Computed values

1. lanthanum lutetium aluminum oxide (LaLuAl$_2$O$_6$) (I$\bar{4}$2m), (001) plane strained biaxially by +1.5%, remaining dimensions unchanged: PBE hole effective mass (harmonic mean over directions) 1.112 mₑ, energy difference ΔE with respect to the unstrained lattice 5.370 meV atom⁻¹, average in-plane normal stress (+ tensile, − compressive) 5.590 GPa
2. titania (Pnma), (001)-plane biaxial strain: +1.5%: PBE (remark: doubtful) hole effective mass (harmonic mean over directions) 2.061 mₑ; vs measured: unstrained TiO2 (anatase, I41/amd): hole mass = 0.8 m_e (298 K)
3. MgSn5O6 (P4mm), +2.4% biaxial strain in the (001) plane: PBE+D3(BJ) hole effective mass (harmonic mean over directions) 1.715 mₑ, average in-plane normal stress (+ tensile, − compressive) 3.677 GPa
4. ordered Al$_{0.5}$Ga$_{0.5}$N (P3m1): PBEsol hole effective mass (harmonic mean over directions) 0.675 mₑ
5. octalithium plumbate (R$\bar{3}$), -0.8% strain applied along the [0001] axis: PBE (remark: doubtful) hole effective mass (harmonic mean over directions) 1.560 mₑ
6. CsKH$_6$GeO$_6$ (R3): PBE (remark: doubtful) hole effective mass (harmonic mean over directions) 4.540 mₑ
7. lithium metatantalate (P4/mbm): PBEsol hole effective mass (harmonic mean over directions) 1.758 mₑ, G$_H$ 106.8 GPa, Young's modulus (Voigt–Reuss–Hill average) 262.1 GPa, c$_{11}$ 255.3 GPa, c$_{12}$ 115.1 GPa, c$_{13}$ 51.47 GPa; vs measured: LiTaO3 (R3c): Young's modulus = 200 GPa (approximate value); LiTaO3 (trigonal, R3c): shear modulus = 92.02 GPa (298 K, Hill average of measured adiabatic single-crystal elastic constants)
8. lead zirconium titanium oxide (Pb$_3$ZrTi$_2$O$_9$) (Pmm2), (001)-plane biaxial strain: -1%: PBE (remark: doubtful: it relaxed to a cell whose proportions differ from the given one's by over 8%) hole effective mass (harmonic mean over directions) 0.597 mₑ, energy difference ΔE with respect to the unstrained lattice 0.683 meV atom⁻¹, average in-plane normal stress (+ tensile, − compressive) -0.989 GPa